DFT results

Crystal  Symmetry  Case  Functional  Remark  Result
Y-doped wurtzite GaN with Y on 16.7% of cation sites  -  (0001) layer biaxially strained by +3%, one Ga40Y8N48 quasirandom cell, no configurational averaging  r2SCAN+rVV10  not checked against measurements  electromechanical coupling kt² 10.3 %
amorphous In-Zn oxide (In:Zn = 1:1)  -  O atom (bonded to 3 In and 1 Zn at 2.00 to 2.25 Å), defect-free, quenched sample 2  LAK on r2SCAN geometries  such values missed their lab check; a learned potential made the glass  quadrupole coupling C_Q of ¹⁷O 2.27 MHz
Ni segregant at the Ti-terminated Rh(111)/TiN(111) coincidence interface  -  one solute per 1.00 nm² of interface, lattice-matched at 16:13 surface cells with a 13.9° twist, mismatch strain of -0.4% and -0.4% taken up by TiN  RPBE  the same calculation in r2SCAN missed its lab check; an idealized interface, with no sites tried inside the TiN; the conductor would break within itself first  Rice-Wang change in the work of separation per solute atom (negative if embrittling) (solute on the TiN fracture surface) -0.05 eV
TiCl4 on GaN(0001) carrying F at a 3:4 ratio to the top Ga atoms  -  associative (non-dissociative) adsorption at 0.95 nm⁻²  rev-vdW-DF2//r2SCAN+rVV10  not checked against measurements; partly dissociated, with a bond stretched by over 18%; the slab has an unscreened polarization field; a bond of the surface opens  adsorption energy (negative if bound) -1.93 eV
SrPt2Cd4  P42/mnm  r2SCAN structure  PBEsol  -  ballistic conductance per area (across the (001) plane) 0.534 ×10¹⁵ S/m²; ballistic conductance per area (across the (100) plane) 0.437 ×10¹⁵ S/m²; ballistic conductance per area (across the (110) plane) 0.466 ×10¹⁵ S/m²; ballistic conductance per area (across the (101) plane) 0.556 ×10¹⁵ S/m²; ballistic conductance per area (across the (111) plane) 0.554 ×10¹⁵ S/m²
amorphous ZrO2 between Pt(111) electrodes  -  Zr atom (bonded to 6 O at 2.06 to 2.14 Å; 5.0 Å into the amorphous ZrO2 from the electrode's outer plane) in a stack  LAK ΔSCF on r2SCAN geometries  atoms' shifts narrowly missed their lab check; one small model of the interface; the shift's zero is unsure by a few tenths of an eV  core-level Zr 3d binding-energy shift (relative to the mean line 3 to 5.5 Å from the metal in the amorphous ZrO2) -0.25 eV
gaseous triplet NiH(SiH3)(PF3)3  -  -  ωB97X-D3(BJ)  a species has a lower, rearranged form; a species is a high-lying triplet, not what would really form  dipole moment 1.65 D
amorphous Ga2O3  -  Ga atom (bonded to 6 O; 3.99 Å from the defect) at an O vacancy (charge 0; the missing O was bonded to 3 Ga; nearest metals Ga at 1.2 Å, Ga at 1.9 Å, Ga at 2.5 Å, Ga at 3.3 Å and Ga at 3.4 Å)  LAK on r2SCAN geometries  such values missed their lab check; a learned potential made the glass; includes a lasting rearrangement of the glass  quadrupole coupling C_Q of ⁷¹Ga -18.7 MHz
h-BN  P63/mmc  O on N's site, at the measured lattice, charge 0, spin 1/2, about Cs symmetry, nucleus: N with 3 B at 1.42 to 1.47 Å, 1.47 Å from the atom with the most spin, mean of 2 alike  HSE06  -  isotropic ¹⁴N hyperfine coupling a 10.6 MHz; axial ¹⁴N hyperfine coupling b (A∥ = a + 2b) 1.04 MHz; quadrupole coupling eQVzz/h of ¹⁴N -0.62 MHz; field-gradient asymmetry η 0.69; net spin on the atom (in its Voronoi cell) 0.025 electrons; net s spin on the atom (in its PAW sphere) 0.003 electrons
an isolated pair of neutral Mn and Ru atoms  -  lowest electronic state found, spin-unrestricted  scalar-relativistic PBE0  unlike r2SCAN's  net number of unpaired spins (1.3 Å apart) 1
bare Cu(111)  -  reaction MoCl5 → MoCl4* + Cl*, 0.88 nm² cell, gas at 10 Pa  transition-state theory on optB88-vdW//r2SCAN+rVV10  r2SCAN+rVV10 missed its lab check on sticking probabilities  Arrhenius activation energy of the reaction from the adsorbed state (250 °C) 0.24 eV; log10 of the rate constant of the reaction from the adsorbed state in s⁻¹ (250 °C) 10.4; log10 of the reverse rate constant in s⁻¹ (250 °C) 8.7; log10 of the forward rate per site in s⁻¹, ignoring the reverse reaction (250 °C) 4.1
unpassivated clean AlN(10-10) surface  -  reaction Ge (adatom) + Al (top layer) → Ge (top layer) + Al (adatom) (an adatom's exchange into the top layer), lateral cell area of 1.23 nm²  HSE06-D3(BJ)//r2SCAN+rVV10  not checked against measurements  activation barrier 2.51 eV; reverse barrier 1.28 eV